Computed values

1. ordered FeGa$_{0.5}$Al$_{0.5}$ (space group Fm$\bar{3}$m, No. 225): GGA-PBEsol calculated band gap 0.00 eV
2. Ca$_{5}$Mn$_{4}$O$_{9}$ (space group I4/mmm, No. 139): r²SCAN+U calculated band gap 3.02 eV
3. Rb2As3 (space group Fmmm): DD-r²SCANH with spin-orbit coupling calculated band gap 1.46 eV
4. Mn$_{3}$Cr$_{2}$F$_{12}$ (space group R$\bar{3}$, No. 148): r²SCAN+U calculated band gap 2.77 eV
5. Lu$_{2}$CSe (space group R$\bar{3}$m, No. 166): HSE calculated band gap 0.15 eV
6. ordered Na$_{1.75}$Li$_{0.25}$O (space group Pm, No. 6): HSE calculated band gap 3.79 eV
7. TaI$_{2}$Cl$_{2}$ (space group Immm, No. 71): HSE calculated band gap 0.68 eV
8. Li$_{3}$Cr$_{2}$O$_{5}$ (space group C2/m, No. 12): r²SCAN+U calculated band gap 0.45 eV